DFT results

Crystal  Symmetry  Theory  Computed Eg [eV]
Ge₂Ga₂Te₅  #164  rSCAN  0.00